First-principles data

With r2SCAN meta-GGA, we obtain for a Ga atom (bonded to 4 O; 3.13 Å from the defect) at an O vacancy holding two H (charge +2; as one H on metal and a hydroxyl; the missing O was bonded to 3 Ga; nearest metals Ga at 1.8 Å, Ga at 2.3 Å, Ga at 2.7 Å, Ga at 3.0 Å and Ga at 3.0 Å) in amorphous indium gallium oxide with an atomic In:Ga ratio of 1:2 (remark: not checked against measurements; a learned potential made the glass; without the cell's charged background, about 0.2 eV higher per unit of positive charge; with the core hole its sign may differ) an initial-state Ga 1s binding-energy shift (relative to its element's mean in the defect-free film) of 0.28 eV and an initial-state Ga 1s binding-energy shift (relative to the same atom without the defect) of 0.03 eV.

Calculations on acetic acid adsorbed on bare Si(111), with adatoms and rest atoms (2×2) (non-dissociative adsorption, θ = 0.65 nm⁻²) with HSE06-D3//r2SCAN+rVV10 (remark: the same calculation in r2SCAN+rVV10 missed its lab check; at best metastable, as a reacted form is lower in r2SCAN+rVV10; a bond of the surface opens) yield an adsorption energy (negative if bound) of -1.10 eV.

Calculations on a Zn atom (bonded to 4 O; 3.67 Å from the defect) at an O vacancy holding one H (charge -1; as H on metal; the missing O was bonded to 4 In; nearest metals In at 1.7 Å, In at 2.4 Å, In at 2.4 Å, In at 2.8 Å and Zn at 3.4 Å) in amorphous In-Zn oxide (In:Zn = 5:1) with HSE06 on r2SCAN geometries (remark: such values missed their lab check; a learned potential made the glass; metals trap two of the electrons, and in HSE06 such forms are almost never as stable as charge +1) yield a quadrupole coupling C_Q of ⁶⁷Zn of -25.3 MHz.

With TASK on r2SCAN geometries, we obtain for GaP (F-43m) with 6.25% of the Ga atoms replaced by Be (1.5×10²¹ cm⁻³) (neutral dopants in a periodic supercell, undoped r2SCAN lattice parameters, without SOC) (remark: the same calculation in HSE06 missed its lab check) a computed change in the band gap (undoped host with as many holes in jellium) of 0.047 eV, an optical effective mass (undoped host with as many holes in jellium) of 0.465 m_e and a unscreened plasma energy (undoped host with as many holes in jellium) of 2.14 eV.

With rev-vdW-DF2 with HSE06 band edges, we obtain for interstitial K in YAl3N4 in Cm (an ordered alloy, with the pure elements as reservoirs) (remark: a lower state may be missing; not converged with the cell's size; not checked against measurements) a formation energy with Fermi level in mid gap of 3.36 eV and a most stable charge with Fermi level in mid gap of 1 e.

Calculations on the reaction MoCp2Cl2* → MoCp2Cl* + Cl* on Mo(110) precovered with 1.7 (Cp) per nm² (1.75 nm² of surface per periodic cell) with harmonic transition-state theory on RPBE//rev-vdW-DF2 (remark: an adsorbed state may be short-lived; the path may rise further; only an estimate, as no saddle converged; may be too fast, as any rise to the separated fragments isn't counted; further bonds break past the saddle) yield a log10 of the forward rate constant in s⁻¹ (200 °C) of 7.2, a log10 of the forward rate constant in s⁻¹ (300 °C) of 8.2 and a log10 of the forward rate constant in s⁻¹ (400 °C) of 8.9.

Calculations on a W_Pb center in rock-salt PbSe with HSE06 hybrid DFT (remark: a charge may not be stable; this method missed its lab check on levels) yield a zero phonon line (electron capture at charge +2) of 0.38 eV, a relaxation energy (electron capture at charge +2) of 0.26 eV, a mean phonon energy (electron capture at charge +2) of 17 meV, a lower bound on the Huang Rhys factor (electron capture at charge +2) of 15.2 and a classical barrier to nonradiative capture (electron capture at charge +2) of 0.01 eV.

Calculations on a Bi_Be center in wurtzite BeO with r2SCAN meta-GGA yield a distance from the Bi atom to its nearest neighbour, O (charge 0) of 2.13 Å, a displacement of the Bi atom from the lattice site (charge 0) of 0.16 Å, a distance from the Bi atom to its nearest neighbour, O (charge -1) of 2.16 Å, a displacement of the Bi atom from the lattice site (charge -1) of 0.24 Å, a distance from the Bi atom to its nearest neighbour, O (charge -2) of 2.16 Å and a displacement of the Bi atom from the lattice site (charge -2) of 0.29 Å.

Calculations on subsurface interstitial N under the Al-terminated NiAl(100) surface (the most weakly bound atom of an adsorbed layer of 10.6 N atoms/nm² (7 per cell), with the others left on the surface, most stable site up to 2.15 Å deep) with BEEF-vdW on rescaled rev-vdW-DF2 geometries (remark: the same calculation in rev-vdW-DF2 missed its lab check on pure metals; metastable, as a structure with another adatom moved lies lower) yield an energy relative to N on the surface of 3.01 eV.

With r2SCAN meta-GGA, we obtain for an O atom (bonded to 3 In and 1 Ga; 2.84 Å from the defect) at an O vacancy (charge 0; the missing O was bonded to 3 In and 1 Ga; nearest metals In at 1.7 Å, In at 2.0 Å, Ga at 2.4 Å, In at 2.7 Å and In at 3.6 Å) in amorphous indium gallium oxide with an atomic In:Ga ratio of 3:1 (remark: such values missed their lab check; a learned potential made the glass; the sign means little, as η is near 1) a quadrupole coupling C_Q of ¹⁷O of 2.38 MHz and a field-gradient asymmetry η of 0.94.

Calculations on an In atom (bonded to 6 O; 2.49 Å from the defect) at an O vacancy (charge +2; the missing O was bonded to 2 In and 1 Ga; nearest metals Ga at 1.8 Å, In at 2.0 Å, In at 2.5 Å, In at 3.4 Å and Zn at 3.5 Å) in In-Ga-Zn oxide (amorphous, 3:1:1 metal atomic ratio) with r2SCAN meta-GGA (remark: such values missed their lab check, which had only other elements; a learned potential made the glass; includes a lasting rearrangement of the glass) yield a quadrupole coupling C_Q of ¹¹⁵In of 171 MHz and a field-gradient asymmetry η of 0.23.

With rev-vdW-DF2//r2SCAN+rVV10, we obtain for the reaction Zr(OiPr)* + 3 F* → Zr vacancy + ZrF3(OiPr)(g) at a top Zr atom (originally bonded to 6 F; already out on the surface, 6.4 Å from its lattice site) on surface-fluorinated monoclinic ZrO2(-111) (F coverage: 18.0 atoms/nm²) (reconstructed surface, 1.33 nm² cell) (remark: not checked against measurements; includes a rearrangement of the surface; the surface has many rebuilt forms, and lower ones may exist; the surface is metastable, as it has a lower form) a desorption energy of the etch product of 1.92 eV.

With r2SCAN meta-GGA, we obtain for a Ga atom (bonded to 4 O; to 5 O without the defect; 2.12 Å from the defect) at an O vacancy (charge +2; the missing O was bonded to 1 In and 2 Ga; nearest metals Ga at 2.1 Å, In at 2.2 Å, Ga at 2.6 Å, Ga at 2.8 Å and In at 3.6 Å) in amorphous indium gallium oxide with an atomic In:Ga ratio of 2:1 (remark: not checked against measurements; a learned potential made the glass; includes a lasting rearrangement of the glass; without the cell's charged background, about 0.2 eV higher per unit of positive charge; with the core hole its sign may differ) an initial-state Ga 1s binding-energy shift (relative to its element's mean in the defect-free film) of 0.33 eV and an initial-state Ga 1s binding-energy shift (relative to the same atom without the defect) of 0.38 eV.

Calculations on the gas-phase oxidative addition Ir(EtCp)(CO) + Si2H6 → Ir(EtCp)(SiH3)2(CO) with r2SCAN-D4//ωB97X-D3(BJ) (remark: the same calculation in ωB97M-V missed its lab check on transition metals' reaction enthalpies; strong spin-orbit coupling is left out) yield a reaction enthalpy at 298 K of -335.6 kJ/mol.

With DD-r2SCAN, we obtain for a W_i center in m-HfO2 (spin-polarized, total moment 0 μB at charge state +4 and 1 μB at charge state +3) (remark: the spin is unsure; a lower electronic state was found; an unsure charge correction; such values missed their lab check) a relaxation energy (charge +4, from the geometry of charge +3) of 1.02 eV, a Huang Rhys factor (charge +4, from the geometry of charge +3) of 25, an effective phonon energy (charge +4, along the +4/+3 configuration coordinate) of 34 meV, a relaxation energy (charge +3, from the geometry of charge +4) of 1.01 eV, a Huang Rhys factor (charge +3, from the geometry of charge +4) of 26 and an effective phonon energy (charge +3, along the +4/+3 configuration coordinate) of 32 meV.

Calculations on adsorbed H2O on Al-terminated Ni2Al3(10-11) with detailed balance with unit sticking on r2SCAN+rVV10//rev-vdW-DF2 (remark: the same calculation in rev-vdW-DF2 missed its lab check on binding energies) yield a log10 of the desorption rate constant in s⁻¹ (200 °C) of 6.8, a log10 of the desorption rate constant in s⁻¹ (300 °C) of 8.2 and a log10 of the desorption rate constant in s⁻¹ (400 °C) of 9.1.

Calculations on CH3 adsorbed on Ir(111) with an Cl precoverage of 7.8 nm⁻² (1.03 nm² of surface per periodic cell) with rev-vdW-DF2 (remark: the layer rearranges into a higher form than its reference, and a lower one may exist; the search may have missed a lower arrangement of the layer) yield a shortest bond from adsorbate C to surface Ir of 2.12 Å and a C-H bond length within the adsorbate of 1.10 Å.

Calculations on a Zn atom (bonded to 3 O; to 4 O without the defect; 2.11 Å from the defect) at an O vacancy (charge 0; the missing O was bonded to 2 Ga and 1 Zn; nearest metals Ga at 1.5 Å, Ga at 1.5 Å, Zn at 2.1 Å, Zn at 3.0 Å and Zn at 3.4 Å) in amorphous Ga-Zn oxide (Ga:Zn = 1:5) with HSE06 on r2SCAN geometries (remark: such values missed their lab check; a learned potential made the glass) yield a quadrupole coupling C_Q of ⁶⁷Zn of 40.2 MHz.

With LAK on r2SCAN geometries, we obtain for an In atom (bonded to 5 O and 1 H; to 6 O without the defect; 1.99 Å from the defect) at an O vacancy holding two H (charge +2; as one H on metal and a hydroxyl; the missing O was bonded to 3 In; nearest metals In at 1.9 Å, In at 2.3 Å, In at 2.7 Å, Zn at 3.3 Å and Zn at 3.4 Å) in amorphous In-Zn oxide (In:Zn = 1:1) (remark: such values missed their lab check, which had only other elements; a learned potential made the glass; includes a lasting rearrangement of the glass; the sign means little, as η is near 1) a quadrupole coupling C_Q of ¹¹⁵In of 109 MHz.

Calculations on a Pt_In center in zinc-blende InP (spin-polarized, total moment 3 μB at charge state 0 and 2 μB at charge state -1) with HSE06 hybrid DFT (remark: the spin is unsure; such energies were too low in their lab check) yield a vertical emission energy if radiative (electron capture at charge 0) of 0.35 eV, a vertical photoionization energy (electron release from charge -1) of 0.75 eV, a vertical emission energy if radiative (hole capture at charge -1) of 0.60 eV and a vertical photoionization energy (hole release from charge 0) of 1.00 eV.

With r2SCAN meta-GGA, we obtain for Cd on In's site in bixbyite In2O3 in Ia-3 (on the In site with 6 O neighbours at a mean 2.19 Å, net spin 1 μB at charge 0 and 0 μB at charge -1) (remark: from an extrapolated curve; such barriers missed their lab check, and real ones can be far lower) a Marcus capture barrier (electron capture at charge 0) of 0.20 eV.

With transition-state theory on r2SCAN+rVV10, we obtain for a single Ta adatom on bare CoSi2(111), ending in a Si-Co-Si trilayer (remark: this method missed its lab check on barriers) a rate per path of hopping in the easiest direction (25 °C) of 4.1e-31 s⁻¹, a rate per path of hopping in the easiest direction (100 °C) of 1.8e-22 s⁻¹, a rate per path of hopping in the easiest direction (250 °C) of 1.4e-12 s⁻¹ and a rate per path of hopping in the easiest direction (400 °C) of 4e-07 s⁻¹.

With HSE06 hybrid DFT, we obtain for polar orthorhombic (Pca21) HfO2 with La on 6.25% of the cation sites and H on 3.12% of the anion sites (fully relaxed, one Hf30La2O62H2 special quasirandom structure (SQS), single-domain, x_1 along the long axis and x_3 along P, with P referenced to fluorite) (remark: not checked against measurements) an elastic constant C44 of 96 GPa, an elastic constant C55 of 82 GPa and an elastic constant C66 of 121 GPa.

Calculations on a nearest-neighbor Al_Si–Na_i pair in α-quartz SiO2 (charge -1, spin 1/2, about C1 symmetry, nucleus: Al with 4 O at 1.71 to 1.78 Å, part of the defect, 3.24 Å from the atom with the most spin) with PBEsol on HSE06 geometries (remark: this charge is never the stable one) yield a quadrupole coupling eQVzz/h of ²⁷Al of 6.50 MHz and a net spin on the atom (in its Voronoi cell) of 0.002 electrons.